Computed values

Q: What does SevenNet-l3i5 (machine-learned potential) give for monoclinic TaVZr<sub>2</sub>C<sub>2</sub>N<sub>2</sub> (Pm)?
A: The energy of mixing from TaZrCN and VZrCN in the P3m1 structure is -0.163 meV/atom.

Q: What does DFT (r2SCAN) give for Ta3VZr4C4N4 (P3m1) (remark: doubtful: it includes the strain energy of another functional's geometry)?
A: The energy of mixing from TaZrCN and VZrCN in the P3m1 structure is -6.055 meV/atom.